First-principles data

Crystal; Space group; Case; Method; Remark; Electron effective mass m* [m_0]
CdSnPSb; R3m; -; DFT-r2SCAN; doubtful: the gap is so narrow that the bands may be inverted; 0.04
Hf3ZrS4Se4; P3m1; +2.4% biaxial strain parallel to (0001); DFT-PBE; -; 0.64
Cd3MgSe3Te; P3m1; +1% uniaxial strain parallel to [11-20]; GLLB-SC; -; 0.13
SrSnTi2O6; I-42m; -; DFT-PBE; doubtful; 0.70
CsTlCl3; Fm-3m; -2% biaxial strain in the (001) plane; DFT-r2SCAN; -; 0.28
WMo3S3Se5; P3m1; -; rev-vdW-DF2; doubtful: the gap is so narrow that the bands may be inverted; 0.65
HfSn2S5Se; P3m1; -; r2SCAN+D3(BJ); -; 0.51
HfTiSi2O8; Pmmm; -1.5% biaxial strain parallel to (010); DFT-PBEsol; -; 0.76